Computed values

Compound  Case  Functional  Remark  Result
bare RuAl(110)  surface Ru atom (bonded to H, 6 Al and 4 Ru; level with the adsorbate-free surface's top heavy atom; one of 2 alike) beside intact adsorbed HNEt2, coverage 1.00 per nm²  RPBE ΔSCF on r2SCAN+rVV10 geometries  its lab check passed, but had no case like this; its calibration, in a metal, may not carry over  ruthenium 3d5/2 electron binding energy below the Fermi level after calibration against a single experimental peak 278.58 eV
bare Ru(0001) surface  surface Ru atom (bonded to 9 Ru, and to Cl and Ta of the adsorbate; 0.1 Å above the adsorbate-free surface's top heavy atom; one of 2 alike) beside intact adsorbed TaCl5, at a coverage of 0.99/nm²  r2SCAN ΔSCF on r2SCAN+rVV10 geometries  its lab check passed, but had no case like this  ruthenium 3d5/2 electron binding energy below the Fermi level after calibration against a single experimental peak 279.75 eV; Ru 3d5/2 binding energy shift relative to the substrate peak -0.24 eV; initial-state Ru 3d5/2 chemical shift referenced to the substrate signal -0.22 eV; relaxation contribution to the Ru 3d5/2 chemical shift with respect to the substrate peak -0.02 eV